Simulation summary

| crystal | symmetry | system | theory | result |
|---|---|---|---|---|
| Rb3Ca2Cl7 | I4/mmm, no. 139 | (110)-plane biaxial strain: +1% | DFT (PBEsol) | hole mass (harmonic mean over directions) 2.178 m_e; energy relative to the unstrained cell 0.524 meV/atom; mean in-plane stress, positive in tension 0.335 GPa |
| WSe3 | P4/ncc, no. 130 | - | PW91 | hole mass (harmonic mean over directions) 1.135 m_e |